Calculated properties

C2 Si1 Ti3 V1 in Cmcm, orthorhombic by PET-MAD-S 1.6 (machine-learned potential) => lowest ω<sub>opt</sub>(Γ) (< 0 if imaginary) 148.6 cm⁻¹
Al1 Ga1 Sb2 in Cm, monoclinic by MACE-MPA-0 (machine-learned potential) => lowest ω<sub>opt</sub>(Γ) (< 0 if imaginary) 44.31 cm⁻¹
Ba1 Co2 In8 Rh4 Sr1 in P2/m, monoclinic by PET-OMat-S (machine-learned potential) => lowest ω<sub>opt</sub>(Γ) (< 0 if imaginary) 50.40 cm⁻¹
Bi1 Ca2 La1 O6 in C2/m, monoclinic by PBEsol => lowest ω<sub>opt</sub>(Γ) (< 0 if imaginary) -82.15 cm⁻¹
Ba2OPo in P4/nmm by PET-MAD-S 1.6 (machine-learned potential) => lowest ω<sub>opt</sub>(Γ) (< 0 if imaginary) 52.50 cm⁻¹
Hf2 Mn1 Ni2 in Immm, orthorhombic by MACE-MPA-0 (machine-learned potential) => lowest ω<sub>opt</sub>(Γ) (< 0 if imaginary) 79.90 cm⁻¹
S1 Te2 Zn3 in Imm2, orthorhombic by PET-OMat-S (machine-learned potential) => lowest ω<sub>opt</sub>(Γ) (< 0 if imaginary) 52.24 cm⁻¹
Ba1 Ga2 Ge1 O6 in R-3, rhombohedral by PBEsol => lowest ω<sub>opt</sub>(Γ) (< 0 if imaginary) 67.32 cm⁻¹
Al5 Co1 Ti2 in C2/m, monoclinic by PBEsol => lowest ω<sub>opt</sub>(Γ) (< 0 if imaginary) -102.5 cm⁻¹
Cd1 O8 Si1 Zn5 in Immm, orthorhombic by MACE-MPA-0 (machine-learned potential) => lowest ω<sub>opt</sub>(Γ) (< 0 if imaginary) 59.12 cm⁻¹
rock-salt sodium chloride, (110) in-plane biaxial strain of +0.75% by PBEsol => lowest ω<sub>opt</sub>(Γ) (< 0 if imaginary) 156.3 cm⁻¹, average high-frequency dielectric constant 2.560, mean long-wavelength refractive index 1.600; vs lab value: unstrained NaCl (cubic, Fm-3m): electronic permittivity = 2.25; unstrained NaCl (halite, Fm-3m): refractive index = 1.5443 (at 589 nm, 291 K)
Na3 P1 Te4 in Pmn2<sub>1</sub>, orthorhombic by PET-OMat-S (machine-learned potential) => lowest ω<sub>opt</sub>(Γ) (< 0 if imaginary) 16.93 cm⁻¹